Within DFT (r2SCAN), Sc2NiRh3 (R-3m, #166) is found to have a nearest-neighbour Ni–Rh distance of 2.48 Å and a nearest-neighbour Sc–Rh distance of 2.87 Å. Within r²SCAN shifted to the HSE06 gap, TbCl2F (C2/c, #15) (remark: 4f levels left out) is found to have an optical absorption edge at 1 μm⁻¹ (direct transitions only) of 6.38 eV, a calculated energy difference ΔE (absorption onset minus band gap) of 0.08 eV, an optical absorption edge at 10 μm⁻¹ (direct transitions only) of 6.68 eV, an α_dir(589 nm) of 0.00 per μm and an ideal solar cell efficiency for a 0.5 μm thick absorber with direct absorption only of 0.0 %. Within DFT (r2SCAN), Sr(NO3)2 (Fdd2) is found to have an absolute value of the nuclear quadrupole coupling constant of nitrogen of 0.298 MHz and a highest nuclear quadrupole resonance frequency of nitrogen of 0.252 MHz. PrPdGa (Pnma) was studied in DFT (r2SCAN), where its absorption cross section per particle volume (C_abs/V) for a small sphere immersed in water, 400 to 700 nm equals 22 μm²/μm³ and its absorption cross section per particle volume (C_abs/V) for a small sphere immersed in water, 700 to 1350 nm equals 5.1 μm²/μm³. CsAgZnCl4 (P21/m, #11) was studied in r²SCAN+rVV10, where its average net Bader charge per Cs atom equals 0.88 e, its average net Bader charge per Ag atom equals 0.61 e, its average net Bader charge per Zn atom equals 1.15 e and its average net Bader charge per Cl atom equals -0.66 e. Within r²SCAN+rVV10, Pb6S5 (C2/m, #12) is found to have a C11 of 76.8 GPa, a C12 of 23.9 GPa, a C13 of 41.6 GPa, a C22 of 75.4 GPa, a C23 of 42.3 GPa and a C33 of 64.4 GPa. tin(II) tetrachloroaluminate (C2/c, #15) was studied in r²SCAN+rVV10, where its Al-site V_zz equals 1.01 ×10²¹ V/m², its asymmetry parameter of the electric field gradient at Al equals 0.41, its absolute value of the nuclear quadrupole coupling constant of aluminum equals 3.58 MHz, its highest nuclear quadrupole resonance frequency of aluminum equals 1.04 MHz, its Sn-site V_zz equals 2.16 ×10²¹ V/m² and its asymmetry parameter of the electric field gradient at Sn equals 0.06. Sc3Co4Ga2 (C2/m, #12) was studied in DFT (r2SCAN), where its density of states at the Fermi level equals 0.63 per eV per atom.